DFT results

crystal; symmetry; case; theory; result; experiment
diphosphorus triselenide; P21/c; -; r²SCAN+rVV10; bulk modulus B_0 19 GPa; -
Ruddlesden-Popper Ba2ZrO4; I4/mmm; -; r2SCAN meta-GGA; "r²SCAN fraction of the positive part of CTE(300 K) compensated by modes with γ_i < 0 0.00 %; direction-averaged CLTE at 300 K (full QHA with r2SCAN) 11.0 ppm/K; mean linear CTE (300–1000 K) mismatch with 5 × 10⁻⁶/K (r2SCAN) 6.11 ppm/K"; -
ReY2C2; Pnma; (101)-oriented surface; r2SCAN meta-GGA; E_surf 1.69 J m-2; -
Cu6AlGe; Pmm2; -; r²SCAN, from the optical spectrum; free-carrier plasma frequency ω_p 7.31 eV; -
BiLaSrBaO6; P-1; -; r²SCAN+rVV10; volume per atom 16.3 A^3/atom; -
ilmenite-type sodium manganese trichloride; -; -; r²SCAN+U+rVV10; "ρ 2.67 g cm⁻³; formation energy ΔE_cp relative to the most competing phases 4 meV per atom"; density 2.62 g/cm³ (ilmenite type, 293 K, immersion in toluene)
Si2BP; I-42d; -; strained cells' stresses (r²SCAN+rVV10); input longitudinal modulus for the AMSET calculation 268 GPa; -
Lu2MnCo2; Immm; -; r2SCAN meta-GGA; volume per atom 17.5 A^3/atom; -